First-principles data

Compound  Space group  System  Theory  Calculated VBM–CBM gap [eV]  experiment
Ir5Ni  Pm  -  GGA-PBEsol  0.00  -
YPt<sub>2</sub>Cu<sub>2</sub> (100) surface  I4/mmm  7.5-Å-thick slab  HSE12s  0.00  -
Fe5Pt4Pd  P2/m  (110) surface, 9.2 Å film  HSE12s  0.00  -
Ga4AlAs5  I-4  (100) surface, 13.5 Å film  r²SCAN  1.02  Al0.2Ga0.8As (alloy, F-43m): band gap = 1.7 eV (film, host layers of quantum well solar cell)